We ran non-SCC DFTB+LJ (tight binding) on a freestanding sheet of 3R-MoS2 (2 layers) and found that its harmonic mean of the directional hole effective masses is 0.672 m₀.
When MgCdZn6O8 (Cm, #8) is calculated with DFT-LDA, the harmonic mean of the directional hole effective masses is 0.614 m₀ and the formation energy referenced to the Pm phases of CdZn3O4 and MgZn3O4 is 2.001 meV/atom.
We ran r2SCAN+rVV10 on Sc2TaNbN4O2 (Amm2, #38) and found that its harmonic mean of the directional hole effective masses is 0.596 m₀.
When Hf2GeSi3N8 (Cm, #8) is calculated with DFT (PBE) (remark: doubtful), the harmonic mean of the directional hole effective masses is 0.857 m₀.
We ran DFT (PBE) on Sn2SiGeO8 (Immm, #71) and found that its harmonic mean of the directional hole effective masses is 1.568 m₀, its polycrystalline shear modulus in the Voigt-Reuss-Hill approximation is 104.1 GPa, its VRH-averaged elastic modulus E is 263.8 GPa and its max. Γ phonon freq. (computed cell) is 760.4 cm^-1.
When Cs4Tl3InI8 (P-3m1) is calculated with DFT (PBE) (remark: doubtful), the harmonic mean of the directional hole effective masses is 1.911 m₀.
We ran r2SCAN+rVV10 on a freestanding sheet of In3Al3Se4Te2 and found that its harmonic mean of the directional hole effective masses is 0.282 m₀.
When a freestanding sheet of BN (P-6m2, #187) (2 layers) is calculated with DFT-LDA, the harmonic mean of the directional hole effective masses is 1.289 m₀.
When a freestanding sheet of Zr2SnPtS8 (C2/m, #12) (2 layers) is calculated with DFT-LDA (remark: doubtful), the harmonic mean of the directional hole effective masses is 0.492 m₀.
We ran DFT-LDA on ordered Mg0.75Cd0.25O (P-43m, #215) (remark: doubtful) and found that its harmonic mean of the directional hole effective masses is 1.427 m₀.
We ran DFT (PBEsol) on Li6AsPO8 (Pm, #6) (remark: doubtful) and found that its harmonic mean of the directional hole effective masses is 3.462 m₀.
When ordered W0.5Mo0.5Te2 (Pmma, #51) is calculated with WC (remark: doubtful), the harmonic mean of the directional hole effective masses is 1.389 m₀.
When a freestanding sheet of Zr4N4Cl3Br is calculated with DFT (PBEsol), the harmonic mean of the directional hole effective masses is 0.434 m₀.
We ran DFT-LDA on Sc2MgZnAl2O8 (Imm2) (remark: doubtful) and found that its harmonic mean of the directional hole effective masses is 1.073 m₀.
We ran DFT-LDA on GaVC2 (P63mc, #186) and found that its harmonic mean of the directional hole effective masses is 0.698 m₀.
When Pb3O4 (P42/mbc, #135) is calculated with DFT (PBEsol), the harmonic mean of the directional hole effective masses is 1.075 m₀.
We ran BLYP on HfTiGeSiO8 (Pm) and found that its harmonic mean of the directional hole effective masses is 1.790 m₀.
We ran DFT (r2SCAN) on BaSrZrTiO6 (F-43m, #216) and found that its harmonic mean of the directional hole effective masses is 1.242 m₀, its polycrystalline shear modulus in the Voigt-Reuss-Hill approximation is 104.8 GPa, its VRH-averaged elastic modulus E is 262.1 GPa, its max. Γ phonon freq. (computed cell) is 814.1 cm^-1, its νH is 0.250 and its polycrystalline longitudinal elastic wave velocity vl is 7.427 km/s.
We ran PBEsol+D3 on Zn3SeTe2 (P3m1) and found that its harmonic mean of the directional hole effective masses is 0.197 m₀, its polycrystalline shear modulus in the Voigt-Reuss-Hill approximation is 21.15 GPa, its VRH-averaged elastic modulus E is 56.22 GPa, its C11 is 88.41 GPa and its C12 is 40.55 GPa.
We ran PBE+D3(BJ) on WMoSe3Te (P2/m) and found that its harmonic mean of the directional hole effective masses is 1.093 m₀.
When a freestanding sheet of TlGeF3 (P21/m, #11) (1 layer) is calculated with rev-vdW-DF2 (remark: doubtful), the harmonic mean of the directional hole effective masses is 4.027 m₀.
We ran mBJ on CdSnAsP (Cc, #9) and found that its harmonic mean of the directional hole effective masses is 0.165 m₀.
We ran DFT-LDA on ordered GeAs0.5P0.5 (Cm, #8) (remark: doubtful: the gap is so narrow that the bands may be inverted) and found that its harmonic mean of the directional hole effective masses is 0.291 m₀.
We ran mBJ on Ba2ZrPbO6 (P4/mmm, #123) (remark: doubtful) and found that its harmonic mean of the directional hole effective masses is 0.686 m₀.